At the mBEEF level, tin-site bismuth (Bi$_{Sn}$) in SnZrHf$_{2}$Se$_{8}$ (#156) (1 out of 4) (remark: doubtful: the moment doesn't fit the electron count, so bands are partly filled on this k-mesh) shows a total magnetization of the cell of 0.556 μB and a maximum atom-resolved spin moment of 0.052 μB.

According to DFT-HSE06, the Ag$_{2}$BaGeS$_{4}$(100) surface (#23) (film 10.0 angstroms in thickness) (remark: doubtful: a label or description may not fit the structure that was computed) has an avg. NN distance r$_{NN}$ of 2.425 Å, a film thickness measured between the outermost atomic centers of 9.560 Å and a shortest nearest-neighbor distance of 2.214 Å.